{"compound": "La2ZnGa2", "space_group": "C2/m", "method": "HSE06", "DOS near E_F (about ±0.2 eV) [states/eV per atom]": 0.409}
{"compound": "Mg5ZnIn2", "space_group": "C2/m", "system": "neutral In-on-Mg antisite (next to 4 In, 6 Mg and 2 Zn), 32-atom cell, from the pure elements", "method": "PET-OMat-S (machine-learned potential)", "ΔE_f [eV]": 0.08}
{"compound": "Ca3Ag2Zn7", "space_group": "R-3m", "method": "SevenNet-0 (machine-learned potential)", "formation energy from the elements [eV/atom]": -0.27}
{"compound": "Cs2H2SSe", "space_group": "P1", "system": "neutral H vacancy (next to 1 S), 36-atom cell", "method": "DD-r²SCANH", "computed energy gap between occupied and unoccupied states [eV]": 3.491, "total spin magnetic moment of the cell [μ_B]": 1}
{"compound": "Pb4CdTe3S2", "space_group": "Imm2", "method": "MACE-MPA-0 (machine-learned potential)", "max. Γ phonon freq. (computed cell) [cm-1]": 204.0}
{"compound": "La3Y5S8", "space_group": "R-3m", "system": "neutral S vacancy (next to 3 La and 3 Y), 32-atom cell", "method": "HSE06", "DOS near E_F (about ±0.4 eV) [states/eV per atom]": 0.409}
{"compound": "alpha-TiCl3", "space_group": "R-3", "system": "sheet, 2 layers", "method": "r²SCAN+rVV10", "largest on-site spin moment [μ_B]": 0.896}
{"compound": "Ag3In2Sn2", "space_group": "C2/m", "system": "(110) surface, 9.0 Å film", "method": "PBEsol", "DOS near E_F (about ±0.2 eV) [states/eV per atom]": 0.380}